r2SCAN+rVV10 run on TaNi2Te2 [Pnma] finished: barrier to sliding = 1.41 meV/Å², barrier to sliding, at the harder gap if there are two = 1.41 meV/Å²